Calculated properties

## NiSb2 (space group Pa-3), (001) surface, 12.4 Å film
HSE06 results
work function: 4.0 eV

## BaVS3 (space group Cmc21), (010) surface, 5.7 Å film
PBEsol results
work function: 3.4 eV

## CoPt<sub>3</sub>Cu<sub>2</sub> (space group Pmm2), (110) facet, 6.5 Å film
HSE06 results
work function: 5.2 eV

## D03 V<sub>3</sub>Al, (110) facet, 8.5 Å film
vdW-DF-C09 results
work function: 4.4 eV

## IrCo (space group P-6m2), (11-20) surface, 5.3 Å film
r2SCAN+rVV10 results
work function: 5.1 eV

## ScAuAg (space group P4/nmm), (100) facet, 3.5 Å film
r2SCAN results
work function: 4.0 eV

## La<sub>2</sub>NiGaSi<sub>2</sub> (space group Imm2), (100) facet, 4.1 Å film
HSE03 results
work function: 2.6 eV

## CaSc<sub>2</sub>Pd<sub>2</sub> (space group P4/mbm), (100) facet, 7.8 Å film
PBEsol results
work function: 3.6 eV

## Cs<sub>2</sub>TcBr<sub>4</sub>I<sub>2</sub> (space group I4/mmm), (101) facet, 12.4 Å film
HSE06 results
work function: 5.5 eV

## Rb<sub>2</sub>NbF<sub>2</sub>Br<sub>4</sub> (space group C2/m), (110) facet, 5.9 Å film
PBEsol results
remark: doubtful: a missing or small moment may come from starting with too little spin, or none
work function: 4.0 eV

## WAl (space group P4/nmm), (110) facet, 11.5 Å film
PBEsol results
work function: 4.7 eV

## NiCu (space group P63/mmc), (10-10) surface, 6.4 Å film
LDA results
work function: 5.2 eV